At the LDA level, the (100) tetragonal YSc<sub>2</sub>InN<sub>4</sub> surface in I4/mmm (4.6 Å slab) shows a CBM depth below vacuum of 2.71 eV.
At the r2SCAN level, rhombohedral InAlO<sub>3</sub> in R3m shows a calculated widest DOS gap near the Fermi level E<sub>F</sub> of 2.647 eV and a calculated highest occupied to lowest unoccupied eigenvalue gap of 2.647 eV.
According to rev-vdW-DF2, a (11-20)-oriented slab of ZrB<sub>2</sub> (roughly 8 angstroms thick) has a work function Φ of 4.23 eV.
At the PBE level, rhombohedral TiIrO<sub>3</sub> in R3c shows a density of states N(E) averaged over approximately E<sub>F</sub> ± 0.4 eV of 0.573 states/eV per atom, a spin polarisation near the Fermi level of 53.05 % and a largest atomic spin magnetic moment of 0.390 μB.
According to optB88-vdW, the (001) orthorhombic Li<sub>9</sub>Bi<sub>2</sub>Sb surface in Immm (14.0 Å slab) has a calculated band-gap energy of 0.94 eV.
According to PBEsol, rhombohedral Li<sub>3</sub>NbTe<sub>3</sub>S in R3m has an average volume per atom of 32.3 Å³/atom.
At the rev-vdW-DF2 level, TiMoTe4 in C2/m shows an E<sub>f</sub> of -0.38 eV per atom.
At the PBE level, diamond cubic Si in Fd-3m shows a calculated band-gap energy of 0.58 eV. Experimentally, it has a band gap of 1.12 eV (cubic, 298 K).
At the PBE level, the (001) surface of pyrite-type SiP2 in Pa-3 (11.4 Å film) shows a work function Φ of 4.98 eV.
According to LDA, rhombohedral CaMg<sub>2</sub>P<sub>2</sub>O<sub>8</sub> in R3m (remark: doubtful: it includes the strain energy of another functional's geometry) has an E<sub>f</sub> of -2.93 eV per atom.
According to rev-vdW-DF2, a neutral S antisite on the Mo site (site 1 of 2) in orthorhombic TiMo<sub>2</sub>TaS<sub>8</sub> in Pmm2 (calculated in a cell of 24 atoms) has a density of states N(E) averaged over approximately E<sub>F</sub> ± 0.4 eV of 0.464 states/eV per atom.
According to r2SCAN+D3(BJ)-ATM, the (001) surface of rock-salt ScN in Fm-3m (6.8 Å film) has a calculated band-gap energy of 0.53 eV. In the lab, bulk ScN (Fm-3m) shows a band gap of 0.9 eV.
At the PBEsol level, Ga substituting for Zn (site 3 of 5) in Zn5S3Se2 in Cm (20% Ga) shows a calculated widest DOS gap near the Fermi level E<sub>F</sub> of 0.832 eV and a calculated highest occupied to lowest unoccupied eigenvalue gap of 0.000 eV.
According to PBE+D3(BJ), brucite H2MgO2 in P-3m1 has a mean high-frequency relative permittivity of 2.641, a long-wavelength index of refraction (isotropic average) of 1.625 and a signed birefringence (n<sub>ε</sub> − n<sub>ω</sub>) of -0.006. When H2MgO2 (P-3m1) is measured, the electronic permittivity is 2.5 (brucite, single crystal, along c, square of measured refractive index), the refractive index is 1.57 (brucite, at 589 nm, single value) and the size of the birefringence is 0.021 (brucite, optically positive).
At the PBEsol level, AgAlSSe in Cc shows an average volume per atom of 22.3 Å³/atom.
According to RPBE, rhombohedral ZnCdSiGeO<sub>6</sub> in R3 (remark: doubtful: it includes the strain energy of another functional's geometry) has an E<sub>f</sub> of -1.39 eV per atom.
According to LDA, Ge substituting for Si in Li4Rh2HgSi in R3m (1 in 4) has an a of 4.175 Å, a lattice constant c of 20.87 Å, a mean dopant-site bond length (CN = 8) of 2.522 Å and a per-atom volume change ΔV/V<sub>0</sub> of 0.731 %.
According to PBEsol, Pd2GeSi in Pmn21 has an average volume per atom of 15.2 Å³/atom.
At the MACE-MPA-0+D3(BJ) (machine-learned potential) level, the (010) surface of GeSiN2O in Cc (8.4 Å film) shows a surface energy of 1.92 J/m^2.
At the PBEsol level, the (010) surface of Si2N2O in Cmc21 (11.0 Å film) shows an E<sub>vac</sub> − E<sub>VBM</sub> of 6.62 eV.
At the PET-OMAD-S (machine-learned potential) level, the (100) monoclinic Mg<sub>2</sub>Cd<sub>2</sub>HgTeSe<sub>4</sub> surface in C2 (19.4 Å slab) (remark: doubtful: the cells may differ in a second way, such as a distortion that only some of them made, so their differences needn't come from the stated change) shows a surface energy of 0.63 J/m^2.
According to revPBE+D3(BJ), the (010) monoclinic Ag<sub>2</sub>Cu<sub>3</sub>Al<sub>5</sub> surface in C2/m (8.3 Å slab) has a calculated band-gap energy of 0.00 eV.
According to PBE, the (11-20) rhombohedral In<sub>2</sub>PAs surface in R3m (8.6 Å slab) has an average nearest-neighbor distance ⟨d<sub>NN</sub>⟩ of 2.584 Å, a film thickness measured between the outermost atomic centers of 7.164 Å and a smallest interatomic separation of 2.551 Å.
At the PBE+D3(BJ) level, a 2D form of monoclinic HfZrTi<sub>2</sub>Se<sub>8</sub> in P2/m (1 layer thick) (remark: doubtful) shows a density of states N(E) averaged over approximately E<sub>F</sub> ± 0.2 eV of 0.173 states/eV per atom.